Computed values

DFT-PBEsol gives the (112) surface of TiN in Fm-3m (unreconstructed, vicinal to Ti-ended (111), second lowest-energy edge termination in PBEsol at midway chemical potentials, whose least coordinated atom is Ti with 3 neighbours, with 0.33 more N atoms per period than the crystal and its terraces would have) (remark: not checked against measurements) a specific surface energy (chemical potentials midway between the pure elements' limits) of 3.35 J/m². TASK gives interstitial hydrogen close to the interface between Si₃N₄ and GaN(11̄00) (0.0 Å into GaN from interface 2, bonded to 1 N in charge state +1 and to 1 Si in charge state -1) (remark: one site in one model; its depth differs with its charge; the same calculation in HSE06 missed its lab check) a trap energy ET − EV for the +1/-1 transition, with respect to the GaN valence band of 3.04 eV. DFT-r2SCAN gives an O atom (bonded to 2 In, 1 Ga and 1 Zn; 2.90 Å from the defect) at an O vacancy holding two H (charge 0; as two H on metals; the missing O was bonded to 1 In, 2 Ga and 1 Zn; nearest metals Ga at 1.7 Å, Zn at 1.8 Å, In at 2.2 Å, Ga at 3.1 Å and In at 3.7 Å) in amorphous In-Ga-Zn oxide (In:Ga:Zn = 2:1:1) (remark: such values missed their lab check; a learned potential made the glass) a ¹⁷O quadrupolar coupling constant C_Q of 2.13 MHz and an EFG asymmetry parameter η of 0.82. DD-RSH-CAM predicts that Mo on Al's site in Al8SbAs7 in F-43m (an ordered alloy, on the 16e site with 3 As + 1 Sb neighbours at a mean 2.49 Å) has a d_min(Mo–As), q = +1 of 2.47 Å, a Mo displacement from the ideal lattice site, charge state +1 of 0.11 Å, a d_min(Mo–As), q = 0 of 2.50 Å, a Mo displacement from the ideal lattice site, charge state 0 of 0.23 Å, a d_min(Mo–As), q = -1 of 2.55 Å and a Mo displacement from the ideal lattice site, charge state -1 of 0.22 Å. TASK predicts that an O vacancy with added 2 H near the interface of Al2O3 on As-terminated GaAs(001) (1.8 Å into the amorphous Al2O3 from interface 1, the upper As-terminated (001) face of GaAs against Al2O3) (remark: one site in one model; shallow levels aren't counted) has a stable charge state for EF from EV to EC in GaAs of 0.00 e. transition-state theory on rev-vdW-DF2//r2SCAN+rVV10 predicts that the etch step CF3I(g) → CF3 (on 1 O) + I (on 1 Ge) (CF3I breaking its C-I bond) on clean rutile GeO₂(110) surface (supercell cross-section 1.07 nm²) (remark: not checked against measurements; sensitive to the slab's thickness) has a common logarithm of the rate in s⁻¹ per empty site for crossing the barrier from the gas at 1 Torr and 25 °C of -16.8, a common logarithm of the rate in s⁻¹ per empty site for crossing the barrier from the gas at 1 Torr and 250 °C of -9.0, a common logarithm of the rate in s⁻¹ per empty site for crossing the barrier from the gas at 1 Torr and 600 °C of -4.7, a common logarithm of the rate coefficient in s⁻¹ for crossing the barrier from the adsorbed state at 25 °C of -15.8, a common logarithm of the rate coefficient in s⁻¹ for crossing the barrier from the adsorbed state at 250 °C of -3.6 and a common logarithm of the rate coefficient in s⁻¹ for crossing the barrier from the adsorbed state at 600 °C of 2.9. PBE0-D3(BJ)//ωB97X-D3(BJ) predicts that gas-phase N₂H₄ activation by RhH(CO)₃ through oxidative addition to yield RhH(NH₂)₂(CO)₃ (remark: the same calculation in ωB97M-V missed its lab check on activation energies; spin-contaminated) has a ΔH‡ (298 K, singlet path, vs. separated reactants) of 224.2 kJ mol⁻¹. DFT-r2SCAN predicts that an In atom (bonded to 5 O at 2.08 to 2.42 Å) in amorphous indium gallium zinc oxide with an atomic ratio of In:Ga:Zn = 2:1:3 (pristine structure from quench run 4) (remark: such values missed their lab check, which had only other elements; a learned potential made the glass) has a C_Q(¹¹⁵In) of 265 MHz and an EFG asymmetry parameter η of 0.20. rev-vdW-DF2 gives the surface step Rh(acac)(CO)₂* → Rh(CO)₂* + acac* on the rhodium (111) surface predosed with 11.4 Al per nm² (1.57 nm² cell, acac: acetylacetonate) (remark: this method missed its lab check on clean surfaces' barriers; the layer has a lower arrangement that the search missed; the barrier may be far too high, as the path may not begin at the reactant's lowest pose; the surface itself rearranges; the layer rearranges into a higher form than its reference, and a lower one may exist; the search may have missed a lower arrangement of the layer; it binds differently on the clean surface) a transition-state destabilization relative to the clean surface, both energies referenced to the gas (positive = less stable) of -1.37 eV. DD-PBE0 on HSE06 geometries gives a Si_Zr-Hf_Zr pair in baddeleyite (ZrO₂) (charge -1, spin 1/2, about C1 symmetry, nucleus: Hf with 7 O at 2.04 to 2.26 Å, part of the defect, 3.45 Å from the atom with the most spin) (remark: the isotropic part lacks core polarization) an isotropic hyperfine coupling constant of ¹⁷⁷Hf of 15.0 MHz and a ¹⁷⁷Hf dipolar HFC A_dip (A∥ = A_iso + 2A_dip) of 1.01 MHz. HSE06 on r2SCAN geometries predicts that a Zn atom (bonded to 4 O; 3.81 Å from the defect) at an O vacancy (charge +2; the missing O was bonded to 3 In; nearest metals In at 2.3 Å, In at 2.5 Å, In at 3.0 Å, In at 3.6 Å and In at 3.7 Å) in amorphous In-Zn oxide (In:Zn = 5:1) (remark: such values missed their lab check; a learned potential made the glass; includes a lasting rearrangement of the glass) has a ⁶⁷Zn quadrupole coupling constant (C_Q) of -27.2 MHz. HSE06 on r2SCAN geometries gives an In atom (bonded to 5 O; 3.54 Å from the defect) at interstitial H (charge -1; as a hydroxyl; nearest metals Ga at 2.3 Å, Ga at 2.7 Å, Ga at 2.7 Å, Ga at 2.7 Å and In at 2.8 Å) in amorphous indium-gallium oxide (1:5 In:Ga) (remark: such values missed their lab check, which had only other elements; a learned potential made the glass; metals trap two of the electrons, and in HSE06 such forms are almost never as stable as charge +1; includes a lasting rearrangement of the glass) a C_Q(¹¹⁵In) of -215 MHz. harmonic transition-state theory on r2SCAN+rVV10//rev-vdW-DF2 predicts that the reaction Co(acac)2* → Co(CH3C(O)CHC(CH2)O)(acac)* + H* on Co/Si-terminated CoSi(100) precovered with 20.5 Co per nm² (1.56 nm² cell, acac: acetylacetonate) (remark: the same calculation in rev-vdW-DF2 missed its lab check on clean surfaces' barriers; the energy of spin polarization is rev-vdW-DF2's; the slab's lower magnetic state isn't used; may be too fast, as any rise to the separated fragments isn't counted; may be off by tenths of an eV, from the treatment of spin; may be bound too weakly, as this method favours another spin) has a log10 of the forward rate constant in s⁻¹ at 200 °C of 12.9, a log10 of the forward rate constant in s⁻¹ at 300 °C of 12.8 and a log10 of the forward rate constant in s⁻¹ at 400 °C of 12.7. DFT-r2SCAN gives Mg diffusion via vacancies in Ta₂AlC in P6₃/mmc, #194 (substituting for Al, as a complex with a vacant Al site) (remark: not checked against measurements; activation energies built on it missed their lab check) an in-plane migration barrier, (001) plane of 0.87 eV and an energy of the highest solute–vacancy exchange transition state above the lowest-energy solute–vacancy pair of 0.87 eV. PBEsol on r2SCAN geometries gives an extra Sr atom in phosphosilicate glass with one P to eight Si (EF = (E_VBM + E_CBM)/2) (remark: not checked against measurements; the glass is a bond-switching model) an energetically favoured charge state of 2 e. DFT-HSE06 gives Y_Ga in luzonite Ga₃AlAs₄ (alloy with ordered site occupancies) a d_min(Y–As), q = 0 of 2.72 Å and an Y displacement from the ideal lattice site, charge state 0 of 0.05 Å. HSE06 ΔSCF on r2SCAN+rVV10 geometries predicts that an N atom (in C6H17N2Si; bonded to 2 C and Si, and to Si of the surface; N-C 1.49 to 1.50 Å, N-Si 2.14 Å, N-surface Si 1.80 Å) of reacted SiMe2(NMe2)2 (split into C6H17N2Si (on N and Si) and H (on N)) on bare β-Si3N4(0001) (coverage 0.67 per nm²) (remark: not checked against measurements; the surface is metastable, as it has a lower form; other products may be lower) has a change in N 1s binding energy from that of N bonded to one Si and 2 C in bis(dimethylamino)dimethylsilane vapour of 1.47 eV. r2SCAN+rVV10 on rescaled rev-vdW-DF2 geometries predicts that Si-terminated tetragonal WSi₂(112) with subsurface interstitial S (1.2 S atoms/nm², lowest-energy site within 2.15 Å below the surface) (remark: the same calculation in rev-vdW-DF2 missed its lab check on pure metals; metastable, as a structure with a displaced host atom lies over 1 eV lower) has an absorption energy (S referenced to gas-phase H₂S − H₂, negative = exothermic) of 4.40 eV and a relative energy vs. surface S of 5.74 eV. DFT-PBEsol predicts that the band of the In-Cl stretch of Cl bonded to In (one mode per cell) at the reacting site after the step MoO2Cl2 → MoO2Cl* + Cl* on bare (110) facet of InP (supercell cross-section 1.5 nm²) (remark: not checked against measurements; the product may have lower forms; rough, from few k-points) has an IR intensity per cell summed over both in-plane directions of 50 km/mol. optB88-vdW//rev-vdW-DF2 predicts that the reaction SiH₂I₂* → SiH₂I* + I* on Ni-terminated δ-Ni₂Si(100) (axes b < a < c) precovered with 2.9 PF₃ per nm² (cell cross-section 1.05 nm^2) (remark: not checked against measurements; the layer rearranges into a higher form than its reference, and a lower one may exist; a pose with a barely broken bond is lower; an adsorbate has partly split; an adsorbed state may be short-lived; it may split as it lands) has a reaction energy at infinite separation of the adsorbed species of -0.74 eV. rev-vdW-DF2 gives H₂O* on Mo(321) with C5H5 preadsorbed at 2.4 nm⁻² (cell cross-section 1.67 nm^2) (remark: the layer has a lower arrangement that the search missed) a nearest-neighbour O_ads–Mo_surf distance of 2.42 Å and a longest intra-adsorbate O-H bond length of 1.00 Å. DFT-HSE06 gives interstitial H near the interface of orthorhombic HfO2(100) on amorphous Al2O3 (3.5 Å into the amorphous Al2O3 from interface 1, bonded to 1 O at charge +1, bonded to 2 Al at charge -1, Fermi level at the VBM of orthorhombic HfO2, against H2 molecules) (remark: one site in one model; not checked against measurements) a ΔEf, charge state 0 of 2.55 eV and a ΔEf, charge state -1 of 5.02 eV. r2SCAN ΔSCF on r2SCAN+rVV10 geometries gives a C atom (bonded to 3 H and N; one of 4 alike) of intact adsorbed Mo(NtBu)2(NMe2)2 on 0.25 ML O(hcp)/Ru(0001)-(2×2) (θ = 0.57 nm⁻²) (remark: not checked against measurements) a core-level C 1s binding-energy shift (relative to C bonded to 3 H and N in gaseous Mo(NtBu)2(NMe2)2, after adding the adsorbate-free surface's work function) of -0.82 eV, an initial-state part of the C 1s shift (relative to C bonded to 3 H and N in gaseous Mo(NtBu)2(NMe2)2, after adding the adsorbate-free surface's work function) of 1.16 eV and a final-state (screening) part of the C 1s shift (relative to C bonded to 3 H and N in gaseous Mo(NtBu)2(NMe2)2, after adding the adsorbate-free surface's work function) of -1.98 eV. r2SCAN+rVV10 gives a loss peak (mostly the C-H stretch of CH bonded to two C and Ru) in the infrared difference spectrum (after less before, reacting groups only, field normal to the surface, 20 cm-1 line width) of the step O-H* + O-Ru(C5H5)* → (O)2Ru* + CpH (earlier: RuCp2 binds at O-H and loses Cp as CpH) on amorphous SiO2 with 4.1 OH per nm² (1.5 nm² cell) (remark: not checked against measurements; one small patch, and a learned potential made the glass; the product may have lower forms) an IR int. loss (normalized per cell, height-matched single line) of 1.0 km/mol.